{"formula": "zinc-blende SiGe", "sg": "F-43m", "expt.": "Si0.5Ge0.5 (alloy, amorphous): optical gap 1.45 eV (film, hydrogenated a-Si,Ge:H, about 50 at.% Ge, glow discharge, Tauc plot)", "xc": "PBE", "computed band gap [eV]": 0.6}
{"formula": "LaCrTeO₆", "sg": "P3̄1m", "xc": "SCAN", "net moment [μB/atom]": 0.3}
{"formula": "ScNi₆AsP₃", "sg": "P6̄", "case": "same cell size and shape as ScRh₆AsP₃", "xc": "PBE", "mean distance to the nearest neighbour [Å]": 2.342, "mean distance from the Ni site to its first shell of neighbours [Å]": 2.653}
{"formula": "NaLaHf2O6", "sg": "P4/mmm", "xc": "SevenNet-0 (machine-learned potential)", "elastic constant C44 [GPa]": 61.46, "Poisson's ratio (Hill average)": 0.299, "longitudinal speed of sound in a polycrystal [km/s]": 6.127, "transverse speed of sound in a polycrystal [km/s]": 3.283, "elastic Debye temperature [K]": 454.4}